compound  space group  theory  result
LaSm3Bi8O18  P2  r²SCAN  density 8.02 g/cm³; energy above competing phases 28 meV/atom
LuTi2Si  Cmcm  r²SCAN  largest atomic moment 0.06 μB; magnetisation 0.03 T; size of the spin polarisation at Fermi level 31 %; lead of parallel spins over the best other order 2 meV per magnetic atom